Simulation summary

amorphous InGaZnO4, O atom (neighbours Ga at 1.87 Å (which has 5 O), Ga at 1.91 Å (4 O), In at 2.19 Å (5 O), In at 2.38 Å (6 O)), defect-free, quenched sample 3 by r2SCAN meta-GGA (remark: not checked against measurements; a learned potential made the glass) → initial-state O 1s core-level shift (CLS) from the mean O binding energy in the defect-free film 0.60 eV